DFT results

BEEF-vdW predicts that BaMg₂Cu₂ in I4/mmm has an average DOS within approximately ±0.2 eV of the Fermi level of 0.529 states/eV per atom.

HSE06 gives Ti₃In in I4/mmm (-1% axial strain in the [001] direction) an average DOS within approximately ±0.2 eV of the Fermi level of 0.559 states/eV per atom, a ⟨v_F⟩ of 3.848 10⁵ m/s, a strain energy of 0.995 meV per atom and a uniaxial tensile stress (negative in compression) of -1.556 GPa.

PBEsol predicts that Ti₃Mo₃Au₂ in R32 has an average DOS within approximately ±0.2 eV of the Fermi level of 1.013 states/eV per atom, a Hill shear modulus of 82.39 GPa, an isotropic Young's modulus in the Voigt–Reuss–Hill (VRH) scheme of 217.6 GPa, an elastic stiffness c11 of 319.8 GPa, an elastic stiffness c12 of 155.7 GPa and an elastic stiffness c13 of 146.9 GPa.

HSE06 gives YSi2 in P6/mmm (+0.8% uniaxial strain along [0001]) an average DOS within approximately ±0.2 eV of the Fermi level of 0.587 states/eV per atom, a ⟨v_F⟩ of 6.703 10⁵ m/s, a strain energy of 0.582 meV per atom and a uniaxial tensile stress (negative in compression) of 0.737 GPa.

HSE06 gives Mg₅Co in P4/mmm an average DOS within approximately ±0.2 eV of the Fermi level of 0.302 states/eV per atom.

HISS gives Mg5Zn in R32 an average DOS within approximately ±0.2 eV of the Fermi level of 0.295 states/eV per atom.

TM predicts that In₄AlAs₃Sb₂ in R3m (under biaxial strain of +1.5% in the (0001) plane, other dimensions fixed) has an average DOS within approximately ±0.2 eV of the Fermi level of 0.039 states/eV per atom.

HISS gives La3CuGe3 in Imm2 (-3% biaxial strain in the (001) plane) an average DOS within approximately ±0.2 eV of the Fermi level of 0.622 states/eV per atom, a strain energy of 21.22 meV per atom and a mean in-plane stress σ_∥ (positive = tensile) of -4.899 GPa.

HISS gives WPd₄ in I4/m (lattice parameters set to WNi₄ values) an average DOS within approximately ±0.2 eV of the Fermi level of 0.448 states/eV per atom.

HSE12s gives Ti₂TaGe₃ in Pmmm an average DOS within approximately ±0.2 eV of the Fermi level of 0.581 states/eV per atom.

r2SCAN predicts that ScLiGa₂ in R-3m has an average DOS within approximately ±0.2 eV of the Fermi level of 0.308 states/eV per atom, a ⟨v_F⟩ of 5.353 10⁵ m/s, an intraband plasma frequency ω_p (isotropic average) of 3.904 eV, a basal-plane Drude plasma energy ħω_p of 3.763 eV, an intraband plasma energy for polarisation parallel to the c axis of 4.171 eV and a ρ × λ (directional average) of 19.36 10⁻¹⁶ Ω m².

HLE17 predicts that CdSnGe2P4 in I-4 (on the lattice of CdZnGe2P4) has an average DOS within approximately ±0.2 eV of the Fermi level of 0.525 states/eV per atom.

TPSS gives Ti₂AlN MAX phase (+1% axial strain in the [1-100] direction) an average DOS within approximately ±0.2 eV of the Fermi level of 0.467 states/eV per atom.

r2SCAN+D3(BJ)+SOC gives W5Ag in Cmmm (+2% biaxial strain in the (001) plane) an average DOS within approximately ±0.2 eV of the Fermi level of 0.717 states/eV per atom, a strain energy of 17.88 meV per atom and a mean in-plane stress σ_∥ (positive = tensile) of 8.486 GPa.

LDA gives LaNiAs in P6₃/mmc an average DOS within approximately ±0.2 eV of the Fermi level of 0.443 states/eV per atom.

HSE06 gives LaCoNiAs₂ in I-4m2 (-1% axial strain in the [001] direction) an average DOS within approximately ±0.2 eV of the Fermi level of 0.360 states/eV per atom, a spin polarization around the Fermi energy of 1.31 % and a maximum atom-resolved spin moment of 1.865 Bohr magnetons.